First-principles data

[DFT-HSE06] NbCo2NiSi5 (space group P3m1), uniaxial [1-100] strain of +1.5%: calculated band gap = 0.00 eV